DFT results

1. orthorhombic In3Mg2Y (Cmmm): DFT-r2SCAN bulk modulus K 55 GPa
2. ZnIn2SnSb4 (I-42m), temperature: 300, grain: 20: Boltzmann equation in PET-MAD, on a structure that the potential relaxed and DFT didn't (remark: without scattering by electrons) κ_lat along the b axis at 300 K from the phonon Boltzmann equation with a machine-learned potential 11.77 W/m-K, lattice thermal conductivity along [001] at 300 K obtained by solving the BTE with MLIP force constants 11.49 W/m-K, κl,avg (grain size 20 nm, 300 K, MLIP-BTE) 2.15 W/m-K
3. Cd6PdO8 (Fm-3m): DFT-r2SCAN density ρ 7.47 g/cm^3, decomposition energy ΔEd (compound minus competing phases) -2 meV per atom, cohesive energy 3.35 eV atom⁻¹
4. kotoite-type B2Co3O6: DFT-r2SCAN rigidity modulus 62 GPa, E-modulus 165 GPa
5. cubic Pt12W (Im-3): DFT-r2SCAN bulk modulus K 250 GPa
6. orthorhombic Co2CuGe2(211) slab (Pmma): DFT-r2SCAN electron work function 4.72 eV
7. rhombohedral La4SSb3 (R-3m): r2SCAN+rVV10 unscreened plasma frequency along a 2.86 eV, b-axis plasma energy ħω_p 2.86 eV, unscreened plasma frequency along c 1.85 eV, ωp (maximum over directions) 2.86 eV
8. rhombohedral CoRu3Y2 (R-3m): DFT-r2SCAN formation energy -0.26 eV atom⁻¹
9. monoclinic O4Rb2W(11-2) slab (C2/m): r2SCAN+rVV10 γ_surf 0.37 J/m²
10. BaSi6N8 (Imm2): DFT-r2SCAN density ρ 3.86 g/cm^3, decomposition energy ΔEd (compound minus competing phases) -12 meV per atom, cohesive energy 5.88 eV atom⁻¹
11. InSiS3 (R-3), temperature: 300: Boltzmann equation in r2SCAN+rVV10 average lattice thermal conductivity at 300 K (r2SCAN+rVV10) 5.18 W/m-K, smallest principal value of the lattice thermal conductivity tensor at 300 K from the Boltzmann transport equation with r²SCAN 2.22 W/m-K, lattice thermal conductivity anisotropy ratio κ_max/κ_min at 300 K (BTE, r2SCAN) 2.99, ⟨Γ/ω⟩ (phonon BTE, r2SCAN, 300 K) 1.76 %, proportion of κL due to wave-like phonon tunnelling at 300 K (Boltzmann equation, r2SCAN) 2.82 %
12. monoclinic O5RaZr2 (C2/m): DFT-r2SCAN total magnetic moment per atom 0.00 Bohr magnetons per atom
13. Fe2Pd (Fd-3m): DFT-r2SCAN total magnetic moment per atom 1.99 Bohr magnetons per atom
14. LaNiGe2 (Cmcm): r2SCAN, from the optical spectrum conduction-electron plasma energy 4.26 eV
15. tetragonal AgAlHg2Te4 (I-4): DFT-HSE06 calculated E_gap 0.92 eV
16. tetragonal Pb4SnTl4 (I4/mmm): r2SCAN+rVV10 rigidity modulus 8 GPa, E-modulus 24 GPa
17. orthorhombic ordered HgTe0.25S0.75 (Pmn2_1): r2SCANh volume 27.9 Å³/atom
18. tetragonal La5SbTe4 (I4/mmm): r2SCAN+rVV10, with independent particles film k at 365 nm 0.97, thin-film refractive index (n) at λ = 365 nm 2.73
19. orthorhombic Bi2O5Pb (Pnma): r2SCAN+rVV10 formation energy -1.16 eV atom⁻¹
20. Co4Ni7Cu (P-3m1), (0001) surface: DFT-r2SCAN γ_surf 1.69 J/m²
21. orthorhombic Cu2HgS3SeSi (Pmn2_1): r2SCANh volume 20.0 Å³/atom
22. triclinic Ga2O8Si3 (P-1), NM calculation: r2SCANh volume 14.2 Å³/atom
23. orthorhombic BiCl6Er(104) slab (Amm2): r2SCAN+rVV10 γ_surf 0.19 J/m²
24. orthorhombic BHf3N2 (Cmcm): DFT-PBEsol bulk modulus K 252 GPa